Simulation summary

| Crystal | Space group | System | Theory | Remark | Result |
|---|---|---|---|---|---|
| Y2Ni4ZnGe3 | C222, #21 | Al replacing Ni (Al_Ni) (site 2 of 3), 1-in-12 replacement | PBEsol | - | DOS within ~0.4 eV of EF 0.571 states/eV per atom |
| Ti7Nb3Ga3Sb3 | P-62m, #189 | - | MS0 | - | DOS within ~0.4 eV of EF 0.770 states/eV per atom |
| Si4GeSn3 | P3m1, #156 | neutral antisite Ge on the Si sublattice (Ge_Si) (site 3 of 4), 32 atoms/cell | revTPSS | - | DOS within ~0.4 eV of EF 0.054 states/eV per atom |
| Sr2AgGeSi2 | Fmmm, #69 | C replacing Si (C_Si), 1-in-8 replacement | HISS | - | DOS within ~0.4 eV of EF 0.127 states/eV per atom |
| MgFeC2O6 | R-3, #148 | Cd replacing Fe (Cd_Fe), 1-in-4 replacement | optB88-vdW | - | DOS within ~0.4 eV of EF 0.239 states/eV per atom; DOS spin polarization near EF -100 %; total spin magnetic moment of the cell 12 Bohr magnetons; largest on-site spin moment 3.591 Bohr magnetons |
| Ti3Nb3Ir2 | R32, #155 | - | HSE06 | - | DOS within ~0.4 eV of EF 0.611 states/eV per atom |
| Nb3Au2 | I4/mmm, #139 | Zn replacing Au (Zn_Au), 1-in-10 replacement | r2SCAN | - | DOS within ~0.4 eV of EF 0.589 states/eV per atom |
| Sn2Ge5Si | Pm, #6 | neutral Ge-site vacancy (V_Ge) (site 5 of 5), 32 atoms/cell | PBEsol | - | DOS within ~0.4 eV of EF 0.234 states/eV per atom |
| MnInSn | P4/mbm, #127 | - | BEEF-vdW | - | DOS within ~0.4 eV of EF 0.657 states/eV per atom; DOS spin polarization near EF -29.10 %; largest on-site spin moment 2.416 Bohr magnetons |
| Ta6VC7 | R-3m, #166 | Nb replacing Ta (Nb_Ta) (site 3 of 3), 16.7% Nb-doped | LDA (VWN) | - | DOS within ~0.4 eV of EF 0.370 states/eV per atom |
| SrPd4Si | Pmma, #51 | neutral Sr self-interstitial (Sr_i), 24 atoms/cell | HSE03 | - | DOS within ~0.4 eV of EF 0.336 states/eV per atom |
| Fe2ZnAl | I4/mmm, #139 | Hg replacing Zn (Hg_Zn), 1-in-9 replacement | MS1 | - | DOS within ~0.4 eV of EF 0.436 states/eV per atom; DOS spin polarization near EF -30.24 %; total spin magnetic moment of the cell 37.09 Bohr magnetons; largest on-site spin moment 2.181 Bohr magnetons |
| Mg5PbNb2Ir8 | Cmmm, #65 | intermediate pair configuration | r2SCAN | doubtful: the average over energy may be far from the value at the Fermi level itself, and can even change the other way | DOS within ~0.4 eV of EF 0.371 states/eV per atom |
| CrRu2Sn | R-3m, #166 | Fe replacing Cr (Fe_Cr), 1-in-8 replacement | revTPSS | doubtful: the average over energy may be far from the value at the Fermi level itself, and can even change the other way | DOS within ~0.4 eV of EF 0.332 states/eV per atom |
| Sc3NiAu2 | P-3m1, #164 | - | LDA | - | DOS within ~0.4 eV of EF 0.817 states/eV per atom |
| HfZrSe2Te2 | P3m1, #156 | neutral Zr-site vacancy (V_Zr) (site 1 of 2), 48 atoms/cell | r²SCAN+D3(BJ) | doubtful: the cell, or its vacuum, may be too small for this result | DOS within ~0.4 eV of EF 0.184 states/eV per atom |
| SnGe11 | Pm, #6 | neutral interstitial O atom (O_i), 24 atoms/cell | optPBE-vdW | - | DOS within ~0.4 eV of EF 0.058 states/eV per atom |
| Ba6Au2Al | Fmmm, #69 | neutral Au self-interstitial (Au_i), 27 atoms/cell | HSE06 | - | DOS within ~0.4 eV of EF 0.718 states/eV per atom |
| Ta4TiWMo10 | Cmmm | - | PBEsol | - | DOS within ~0.4 eV of EF 0.591 states/eV per atom; GH 105.9 GPa; modulus of elasticity (Hill average) 279.1 GPa; highest zone-center phonon frequency of the computed cell 292.0 cm^-1; mixing energy relative to Ta2TiMo5 and Ta2WMo5 in the I4/mmm structure -5.905 meV/atom; VRH Poisson's ratio 0.318 |
| NaLaFeWO6 | P21, #4 | - | PBEsol | - | DOS within ~0.4 eV of EF 0.254 states/eV per atom; DOS spin polarization near EF -99.51 %; largest on-site spin moment 3.476 Bohr magnetons |
| Sb4AsTe7 | P-3m1, #164 | - | PBEsol+D3(BJ) | - | DOS within ~0.4 eV of EF 0.388 states/eV per atom |
| SrAg7Zn5 | C2, #5 | Cd replacing Zn (Cd_Zn) (next to 6 Ag and 4 Zn), 1-in-10 replacement | vdW-DF | - | DOS within ~0.4 eV of EF 0.337 states/eV per atom |
| Pd3AuSn2Sb6 | R-3, #148 | neutral Pd self-interstitial (Pd_i), 24 atoms/cell | optB86b-vdW | - | DOS within ~0.4 eV of EF 0.425 states/eV per atom |
| BaIr2Ga3 | Cmcm | - | r2SCAN | - | DOS within ~0.4 eV of EF 0.401 states/eV per atom |